| formula | space group | observed | method | remark | result |
|---|---|---|---|---|---|
| monoclinic hafnium molybdenum oxide HfMoO4 | P2/c, No. 13 | - | r2SCAN0 | - | maximum atomic magnetic moment μ_max 1.10 μ_B; Js 0.00 T; energetic preference for ferromagnetism over the lowest-lying alternative ordering -1 meV per magnetic atom |
| tetragonal FePt2Be intermetallic | I4/mmm, No. 139 | - | r2SCAN | - | maximum atomic magnetic moment μ_max 3.40 μ_B; Js 0.89 T; abs(P(EF)) 18 %; energetic preference for ferromagnetism over the lowest-lying alternative ordering 92 meV per magnetic atom |
| Hf3MoN4 | Pm-3m | - | r2SCAN | - | maximum atomic magnetic moment μ_max 1.04 μ_B; Js 0.21 T; abs(P(EF)) 21 %; energetic preference for ferromagnetism over the lowest-lying alternative ordering 18 meV per magnetic atom |
| monoclinic titanium manganese boride Ti3MnB4 | Pm, No. 6 | - | r2SCAN | - | maximum atomic magnetic moment μ_max 2.41 μ_B; Js 0.00 T; abs(P(EF)) 0.00 %; energetic preference for ferromagnetism over the lowest-lying alternative ordering -44 meV per magnetic atom |
| triclinic Li2Mn3O8Si2 | P1, No. 1 | - | r2SCAN+U | - | maximum atomic magnetic moment μ_max 4.10 μ_B; Js 0.00 T; energetic preference for ferromagnetism over the lowest-lying alternative ordering -34 meV per magnetic atom |
| rhombohedral radium cobalt fluoride RaCoF6 | R-3m, No. 166 | - | r2SCAN+U | - | maximum atomic magnetic moment μ_max 0.90 μ_B; Js 0.00 T; energetic preference for ferromagnetism over the lowest-lying alternative ordering -1 meV per magnetic atom |
| Cr2SiO4 | Fddd | - | r2SCANh | - | maximum atomic magnetic moment μ_max 2.98 μ_B; Js 0.00 T; energetic preference for ferromagnetism over the lowest-lying alternative ordering -167 meV per magnetic atom |
| tetragonal TiHg intermetallic | P4/mmm, No. 123 | - | r2SCAN | - | maximum atomic magnetic moment μ_max 1.00 μ_B; Js 0.00 T; abs(P(EF)) 0.00 %; energetic preference for ferromagnetism over the lowest-lying alternative ordering -6 meV per magnetic atom |
| cubic magnesium molybdenum oxide MgMo2O4 | Fd-3m, No. 227 | - | r2SCAN+U | - | maximum atomic magnetic moment μ_max 1.75 μ_B; Js 0.00 T; energetic preference for ferromagnetism over the lowest-lying alternative ordering -217 meV per magnetic atom |
| tetragonal MnCo5Ga2 intermetallic | I4/mmm, No. 139 | - | r2SCAN | the magnetic order is undecided | maximum atomic magnetic moment μ_max 3.26 μ_B; Js 1.31 T; abs(P(EF)) 40 %; energetic preference for ferromagnetism over the lowest-lying alternative ordering 4 meV per magnetic atom |
| tetragonal yttrium manganese germanide YMn2Ge2 | I4/mmm, No. 139 | ordered moment 2.95 μB (for Mn) | r2SCAN | - | maximum atomic magnetic moment μ_max 3.54 μ_B; Js 0.00 T; abs(P(EF)) 0.00 %; energetic preference for ferromagnetism over the lowest-lying alternative ordering -52 meV per magnetic atom |
| MnNiSi | Pnma | saturation moment per atom 0.773 μB (300 K, at 20 kOe) | r2SCAN | - | maximum atomic magnetic moment μ_max 3.15 μ_B; Js 0.99 T; abs(P(EF)) 10 %; energetic preference for ferromagnetism over the lowest-lying alternative ordering 55 meV per magnetic atom |
| tetragonal niobium chromium boride Nb2CrB2 | P4/mbm, No. 127 | - | r2SCAN | the magnetic order is undecided | maximum atomic magnetic moment μ_max 0.36 μ_B; Js 0.03 T; abs(P(EF)) 35 %; energetic preference for ferromagnetism over the lowest-lying alternative ordering 2 meV per magnetic atom |
| CaFe2O4-type BaGd2O4 | - | - | r2SCAN | - | maximum atomic magnetic moment μ_max 6.85 μ_B; Js 0.00 T; energetic preference for ferromagnetism over the lowest-lying alternative ordering -3 meV per magnetic atom |
| Mn2Fe3Al3 | Immm | - | r2SCAN | - | maximum atomic magnetic moment μ_max 3.37 μ_B; Js 0.00 T; abs(P(EF)) 0.00 % |
| tetragonal Mn4FeAl5 intermetallic | P4/mmm, No. 123 | - | r2SCAN | - | maximum atomic magnetic moment μ_max 3.15 μ_B; Js 0.00 T; abs(P(EF)) 0.00 %; energetic preference for ferromagnetism over the lowest-lying alternative ordering -40 meV per magnetic atom |
| FeRh5Al6 | Immm | - | r2SCAN | - | maximum atomic magnetic moment μ_max 0.51 μ_B; Js 0.00 T; abs(P(EF)) 0.00 %; energetic preference for ferromagnetism over the lowest-lying alternative ordering -8 meV per magnetic atom |
| 1T-vanadium diselenide | - | - | r2SCAN+rVV10 | the magnetic order is undecided | maximum atomic magnetic moment μ_max 1.23 μ_B; Js 0.20 T; abs(P(EF)) 83 %; energetic preference for ferromagnetism over the lowest-lying alternative ordering 3.2 meV per magnetic atom |
| cubic calcium copper ruthenate | Im-3, No. 204 | - | r2SCAN | - | maximum atomic magnetic moment μ_max 0.94 μ_B; Js 0.29 T; abs(P(EF)) 100 % |
| bismuth ruthenate pyrochlore | - | - | r2SCAN | - | maximum atomic magnetic moment μ_max 0.97 μ_B; Js 0.00 T; abs(P(EF)) 0.00 %; energetic preference for ferromagnetism over the lowest-lying alternative ordering -78 meV per magnetic atom |
| Mg3NiO4 | Pm-3m | - | r2SCAN+U+rVV10 | - | maximum atomic magnetic moment μ_max 1.64 μ_B; Js 0.00 T; energetic preference for ferromagnetism over the lowest-lying alternative ordering -141 meV per magnetic atom |
| LuNi5 | P6/mmm | - | r2SCAN | - | maximum atomic magnetic moment μ_max 0.52 μ_B; Js 0.29 T; abs(P(EF)) 52 %; energetic preference for ferromagnetism over the lowest-lying alternative ordering 26 meV per magnetic atom |
| orthorhombic aluminum vanadium oxide Al2VO5 | Cmcm, No. 63 | - | r2SCAN+rVV10 | the magnetic order is undecided | maximum atomic magnetic moment μ_max 0.77 μ_B; Js 0.15 T; energetic preference for ferromagnetism over the lowest-lying alternative ordering 0.0 meV per magnetic atom |
| orthorhombic HoFe2Al intermetallic | Pmma, No. 51 | - | r2SCAN | 4f moments left out; the magnetic order is undecided | maximum atomic magnetic moment μ_max 2.47 μ_B; Js 0.72 T; abs(P(EF)) 11 %; energetic preference for ferromagnetism over the lowest-lying alternative ordering 3 meV per magnetic atom |